Computed values

We ran DFT (LDA) on ZrSiN2O [Cm] (remark: doubtful: it includes the strain energy of another functional's geometry) and found that its ΔH$_f$ is -2.02 eV/atom.
When Na$_2$InBC$_2$ [P$\bar{6}$m2] is calculated with DFT-PBEsol (remark: doubtful), the ΔH$_f$ is 0.97 eV/atom.